{"formula": "GeH₄ on clean hexagonal La₂O₃(0001)", "case": "molecularly adsorbed at 0.83 per nm²", "xc": "r²SCAN+rVV10", "shortest bond from adsorbate H to surface La [Å]": 2.81, "largest Ge-H bond length change upon adsorption [Å]": 0.008}